* sinoite (Si₂N₂O), C–P defect pair (CN–PSi), charge +1, spin 1/2, about C1 symmetry, nucleus: O with 1 P at 1.56 Å and 1 Si at 1.69 Å, 2.63 Å from the atom with the most spin: DD-PBE0 on HSE06 geometries isotropic ¹⁷O hyperfine coupling a -25.8 MHz, axial ¹⁷O hyperfine coupling b (A∥ = a + 2b) -5.06 MHz, quadrupole coupling eQVzz/h of ¹⁷O -7.46 MHz, net spin on the atom (in its Voronoi cell) 0.030 electrons